Within r2SCAN molecular dynamics, one impact of a neutral 5 eV F atom on Si(100)-(2×1), with one F on each dimer atom (incident along the normal, aimed at a point 0.1 Å from the highest Si atom, on a line that passes 0.59 Å from F 1.5 Å above the top and 0.10 Å from Si at the top, slab at 0 K, depths below the host's highest atom, negative above it) (remark: the total energy wasn't well conserved; one trajectory, not a mean) is found to have a kinetic energy of the slab (at 459.1 fs) of 2.98 eV.

Within r2SCAN molecular dynamics, one impact of a neutral 25 eV Ar atom on a-SiO₂ with surface Si–CH₃ groups (4.1 nm⁻²) (normal incidence, impact parameter 1.54 Å to O (3.2 Å below the top) and 1.40 Å to another O (5.8 Å below the top), slab at 0 K, depths below the host's highest atom, negative above it) (remark: the total energy wasn't well conserved; one trajectory, not a mean; a learned potential made the glass) is found to have a kinetic energy of the slab (at 36.7 fs) of 0.06 eV, a kinetic energy of the slab (at 42.9 fs) of 0.78 eV, a kinetic energy of the slab (at 72.2 fs) of 7.12 eV, a kinetic energy of the slab (at 106.7 fs) of 8.10 eV, a kinetic energy of the slab (at 243.2 fs) of 6.72 eV and a kinetic energy of the slab (at 340.7 fs) of 5.51 eV.